r²SCAN predicts that Cu4Al3GaO8 in C2/m has a mean distance from Al to its 6 nearest neighbours of 1.912 Å and a mean distance from Ga to its 6 nearest neighbours of 1.968 Å.
r²SCAN predicts that a neutral Cu-on-Sn antisite in MgCu9Sn2 in C2/m (36-atom cell) has a mean outward shift of the defect site's first shell of neighbours of -0.078 Å and a largest shift of a host atom of 0.326 Å.
r2SCAN+SOC predicts that Pd substituting for Si in A15 Mo3Si in Pm-3n (12.5% Pd) has a density of states within about 0.4 eV of the Fermi level of 0.463 states/eV per atom.
HSE06+D3(BJ) predicts that a 2D form of V$_{2}$S in P4/nmm (thickness of 2 layers) has a density of states within about 0.2 eV of the Fermi level of 0.518 states/eV per atom.
PBEsol predicts that YSc$_{2}$N(11$\bar{2}$0) in R$\bar{3}$m (slab thickness = 4.9 Å) has a work function of 3.1 eV.
PBEsol gives BaVS$_{3}$(110) in C222$_{1}$ (slab thickness = 22.9 Å) a density of states within about 0.2 eV of the Fermi level of 0.621 states/eV per atom, a spin polarisation near the Fermi level of 73.16 % and a largest spin moment on one atom of 0.633 μB.
SOGGA11 predicts that a substitutional Si impurity at the C site in Hf$_{3}$Zr$_{2}$CN$_{4}$ in I4mm (1 of 5 replaced) (remark: doubtful: it includes the strain energy of another functional's geometry) has a substitution energy of 4.5 eV.
r²SCAN gives Mn substituting for Cu in La2CuO4 in Cmce (1 in 4) a spin polarisation near the Fermi level of 71.08 %, a net spin moment of the cell of 4 μB and a largest spin moment on one atom of 3.567 μB.
rMS-RPBEl predicts that a neutral Bi antisite on the Nb site in Bi$_{3}$NbO$_{7}$ in C222$_{1}$ (44-site supercell, all Δμ = 0 relative to the elemental phases) (remark: doubtful: it includes the strain energy of another functional's geometry) has a defect formation energy of 7.3 eV.
r²SCAN predicts that V$_{3}$Si$_{5}$Ge in C2 has a mean distance from Si to its 10 nearest neighbours of 2.581 Å and a mean distance from Ge to its 10 nearest neighbours of 2.595 Å.
HSE06 gives a neutral S vacancy defect (site 1 of 3) in Zn$_{6}$S$_{3}$Se$_{2}$Te in Cm (36-atom simulation cell) a mean outward shift of the defect site's first shell of neighbours of -0.109 Å and a largest shift of a host atom of 0.847 Å.
r2SCAN+SOC gives RhPd$_{8}$(110) in I4/mmm (slab thickness = 11.6 Å) (remark: doubtful: it includes the strain energy of another functional's geometry) a surface energy of 1.7 J/m².
LDA (VWN) predicts that a neutral Ta vacancy defect in Hf$_{3}$TaRu$_{4}$ in P4/mmm (32-atom simulation cell) has a density of states within about 0.4 eV of the Fermi level of 0.285 states/eV per atom.
r2SCAN+SOC predicts that the (001) surface of HfB in Cmcm (11.2 Å film) (remark: doubtful: it includes the strain energy of another functional's geometry) has a surface energy of 2.8 J/m².
HSE06 gives the (010) surface of NbVSb4 in Cm (3.6 Å film) a density of states within about 0.2 eV of the Fermi level of 0.314 states/eV per atom, a spin polarisation near the Fermi level of -19.96 % and a largest spin moment on one atom of 2.350 μB.
HSE06 gives a substitutional Nb impurity at the vanadium site (12-fold site) in V$_{5}$Sb$_{4}$ in I4/m (1 of 15 replaced) (remark: doubtful: it includes the strain energy of another functional's geometry) a substitution energy of -0.1 eV.
r²SCAN predicts that a substitutional Mo impurity at the Pd site in L12 Pd$_{3}$Sn in Pm$\bar{3}$m (1 of 24 replaced) has a lattice constant a of 4.011 Å, a mean distance from the doped site to its 12 nearest neighbours of 2.842 Å and a change in volume per atom of 0.665 %.
DD-r2SCANH predicts that a neutral O vacancy defect (3-fold site) in Na$_{2}$ScCrO$_{4}$ in P2/m (32-atom simulation cell) has a computed widest gap near the Fermi level of 2.288 eV, a computed gap between filled and empty levels of 2.288 eV, a net spin moment of the cell of 12 μB and a largest spin moment on one atom of 3.047 μB.
HSE06+D3(BJ) predicts that Bi$_{4}$CN$_{35}$ in P1 (remark: doubtful) has a computed widest gap near the Fermi level of 1.667 eV.
HSE06 gives NaCdSbS$_{3}$(001) in C2/c (slab thickness = 16.5 Å) a computed smallest direct gap of 2.934 eV.
MS0 gives a neutral Se antisite on the P site in SrLaPSe in R3m (28-site supercell, all Δμ = 0 relative to the elemental phases) (remark: doubtful: it includes the strain energy of another functional's geometry) a defect formation energy of -1.2 eV.
HSE06 predicts that Cs$_{2}$SnCl$_{2}$At$_{2}$(100) in I4/mmm (slab thickness = 5.6 Å) has a surface energy of 0.1 J/m².
PET-MAD-S 1.6 (machine-learned potential) gives the (001) surface of PtCu8 in I4/mmm (5.4 Å film) a surface energy of 1.8 J/m².
HISS gives a sheet of C3NH5Br in P-1 (2 layers) an electron affinity of 2.5 eV.